Calculated properties

According to DFT (r2SCAN), a neutral Nb-site vacancy in hexagonal Nb2FeNi3 [P63/mmc, hexagonal] (in the niobium-rich limit) has a formation energy of 2.2 eV.
At the DFT (r2SCAN) level, a (101)-oriented ThCr2Si2-type BaCo2As2 surface (terminated by a half layer of Ba, with Co beneath) shows a work function of 2.3 eV.